Calculated properties

SnPtTe4 [C2/m, no. 12]; r2SCAN+rVV10; calculated energy band gap: 0.00 eV
tetragonal PbTiO3, on the lattice of BaTiO3; DFT (PBEsol); calculated direct band gap: 1.864 eV